Simulation summary

MgNb2S4 (Pnnm), neutral H interstitial, 28-atom cell, from the pure elements; PBEsol; formation enthalpy 0.88 eV
(100) Hg₃STe₂ surface (Imm2), 11.2 Å thick film; PBEsol; E_vac − E_CBM 4.59 eV
Cs₂AsP₂ (C2/m); HSE06; ΔHf -0.49 eV per atom
(010) Fe₄Co surface (Fmmm), 7.9 Å thick film; BEEF-vdW; net magnetic moment μ 2.47 Bohr magnetons per atom
Ag₄Al₅ (C2/m), neutral point defect V_Ag (next to 4 Ag and 8 Al), silver-rich, 27 atoms/cell; PBEsol; formation enthalpy 0.84 eV
LaY2RhPd2Sn3 (Amm2); PET-OMat-S (machine-learned potential); min. optical phonon freq. at Γ (imag. as negative) 87.33 1/cm
(101̄1) Co₄Pd surface (R3̄m), 6.6 Å thick film; MEAM (force field); surface energy 2.07 J m⁻²
(112̄0) Ga₄NP₂As surface (P3m1), 5.6 Å thick film; HSE06; E_vac − E_CBM 4.09 eV
KLiO (Cmce); HSEsol; computed VBM–CBM gap 3.93 eV
(112̄0) BaSrPt₂Ga₂ surface (P3̄m1), 4.4 Å thick film; optB88-vdW; work function Φ 2.92 eV
GeSiO₄ (P4̄2₁m), neutral point defect V_Ge, pure-element reservoirs, 24-atom supercell; PBEsol+D3 (remark: doubtful: it includes the strain energy of another functional's geometry); formation enthalpy 11.38 eV
SrMg2Zn2 (I4/mmm), neutral Zn vacancy, 25-atom cell; PBEsol; density of states within about 0.4 eV of the Fermi energy 0.607 states/eV per atom
AgCl (R3m), (11-20) surface, 8.4 Å film; PBEsol; computed VBM–CBM gap 1.79 eV [experiment: bulk AgCl (phase not stated): band gap = 3.3 eV (single crystal, 4.2 K, indirect)]
tetra-auricupride (AuCu), point defect Ge_Au, substitution level 1/16; BEEF-vdW (remark: doubtful: it includes the strain energy of another functional's geometry); energy of substitution 0.24 eV
Sr₅Nb₂V₂O₁₅ (P3m1); PBEsol (remark: doubtful: the cell and its end members may not have kept one structure); ΔE_mix vs. P3̄m1 Sr₅Nb₄O₁₅ and P3̄m1 Sr₅V₄O₁₅ 7.296 meV per atom
Pt₂Ga₂Al (P3̄m1); PET-OMAD-S (machine-learned potential); ΔHf -0.74 eV per atom
RuRh4Al5 (P4/mmm); HSE06; density of states within about 0.4 eV of the Fermi energy 0.164 states/eV per atom
Sr₄ZnIn (P4/mmm), neutral point defect V_Sr (4-fold site), 24-atom host supercell; r²SCAN+D3(BJ)-ATM+SOC (remark: doubtful: a label or description may not fit the structure that was computed); density of states within about 0.4 eV of the Fermi energy 0.775 states/eV per atom
NbSn₃S₈, neutral point defect V_Sn (site 2 of 2) in a sheet, 36-atom host supercell; vdW-DF-cx; work function Φ 6.32 eV
TiMo₃Se₈ (Pmm2), neutral point defect V_Se (site 3 of 4), 48-atom host supercell; LDA; density of states within about 0.4 eV of the Fermi energy 0.409 states/eV per atom
MgScTiS₄ (Imma), point defect Hf_Ti, substitution level 1/4; HSE06; density of states within about 0.4 eV of the Fermi energy 0.153 states/eV per atom; spin polarization near EF 40.10 %; net spin magnetisation per cell 3.848 μB; max. atomic spin moment ms 1.116 μB
In₂Al₆AsSb₇ (P3m1), neutral point defect V_Sb (site 5 of 7), 48-atom host supercell; HSE06 (remark: doubtful); net spin magnetisation per cell 1 μB; max. atomic spin moment ms 0.074 μB
Si2N2O (Cmc21), Nb substituting for Si, 1 in 16; r²SCAN+rVV10; net spin magnetisation per cell 1 μB
Sr2GeO4 (Fddd), (010) surface, 7.8 Å film; optB86b-vdW; E_vac − E_CBM 3.14 eV